First-principles data

According to r2SCAN+rVV10 with HSE06 band edges, the Y_Th defect in Rb₂S₄SrTh [P2/m] (in the growth that favours it most) has a formation energy with the Fermi level at midgap of 0.15 eV. According to r2SCAN+rVV10, Ni₂PTe₂ [P6₃/mmc] has a first-neighbor distance r(Ni–Ni) of 2.36 angstrom, a minimum Ni–P interatomic distance of 2.37 angstrom and a minimum Ni–Te interatomic distance of 2.53 angstrom. According to r2SCAN meta-GGA, a (011)-oriented AlFeGa surface [Pmmm] (outermost layer Fe, subsurface GaAl) has an E_vac − EF of 4.09 eV. According to r2SCAN with HSE06 band edges, the Liᵢ defect in delta-O₃U (remark: The perfect crystal gains by a distortion that a defect or a carrier set off in another calculation, so it is probably unstable at 0 K, and these numbers are for the undistorted form) has an emission bandwidth at 300 K for hole capture by a center of charge 0 of 0.49 eV. At the DD-RSH-CAM level, interstitial Cu in Tb3Cu3Sb4 [I-43d] (remark: 4f levels left out) shows a (0/+) thermodynamic transition level above the valence band edge of 0.36 eV and a (0/+) thermodynamic transition level below the conduction band edge of 0.00 eV. According to r2SCAN with HSE06 band edges, Sr vacancy in Li2SrGeS4 [I-42m] (remark: further charges may be stable) has a number of unpaired electrons per defect of charge +2 of 0.00, a number of unpaired electrons per defect of charge -1 of 1 and a number of unpaired electrons per defect of charge -2 of 0.00. According to r2SCAN+rVV10 with HSE06 band edges, the Zr_Er defect in double perovskite Cl₆Cs₂ErNa (remark: 4f levels left out) has a (0/+) thermodynamic transition level above the valence band edge of 4.13 eV, a (0/+) thermodynamic transition level below the conduction band edge of 2.58 eV, a (-/0) thermodynamic transition level above the valence band edge of 5.60 eV and a (-/0) thermodynamic transition level below the conduction band edge of 1.12 eV. According to r2SCAN with HSE06 band edges, In on La's site in SrLaInO4 [Pca21] has a (0/+) thermodynamic transition level above the valence band edge of 0.63 eV, a (0/+) thermodynamic transition level below the conduction band edge of 3.68 eV, a (2-/0) thermodynamic transition level above the valence band edge of 3.33 eV and a (2-/0) thermodynamic transition level below the conduction band edge of 0.98 eV.